When the reaction Al(CH3CH(CH2)CH3)3* + RuCl2(CO)3* → Al(CH3CH(CH2)CH3)3Cl* + RuCl(CO)3* on Al/Ru-terminated RuAl(110) is calculated with optB88-vdW//rev-vdW-DF2 (remark: the same calculation in rev-vdW-DF2 missed its lab check; close to its periodic image, so may depend on the cell's size; a much lower path may exist; only an estimate, as no saddle converged), the reaction barrier referenced to the separately adsorbed reactants is 3.02 eV. We ran optB88-vdW//rev-vdW-DF2 on the reaction Mo(N(CH3)2)4* + H* → Mo(N(CH3)2)3* + HN(CH3)2* on Si-terminated tetragonal MoSi2(112) precovered with 4.8 H per nm² (simulation cell of 1.65 nm² in the surface plane) (remark: the same calculation in rev-vdW-DF2 missed its lab check on clean surfaces' barriers; the barrier may be too low, as DFT didn't follow the whole path; DFT didn't follow the whole path) and found that its reaction barrier referenced to the separately adsorbed reactants is 1.52 eV. We ran rev-vdW-DF2 on the Langmuir–Hinshelwood step MoF5* + Si* → MoF4* + SiF* on the (110) surface of Mo precovered with 10.7 Si per nm² (simulation cell of 1.12 nm² in the surface plane) (remark: this method missed its lab check on clean surfaces' barriers; a ligand has nearly left the adsorbed molecule; an adsorbed state may be short-lived; the surface itself rearranges; the path may rise further; only an estimate, as no saddle converged) and found that its reaction barrier referenced to the separately adsorbed reactants is 1.10 eV. When the reaction Ru(CH3)Cp(CO)2* + H* → Ru(CH3)(CO)2* + CpH* on Ru(0001) precovered with 10.1 H per nm² (simulation cell of 1.59 nm² in the surface plane) is calculated with r2SCAN+rVV10//rev-vdW-DF2 (remark: the same calculation in rev-vdW-DF2 missed its lab check on clean surfaces' barriers; the layer rearranges into a higher form than its reference, and a lower one may exist; the search may have missed a lower arrangement of the layer; the path may rise further; only an estimate, as no saddle converged), the reaction barrier referenced to the separately adsorbed reactants is 3.02 eV.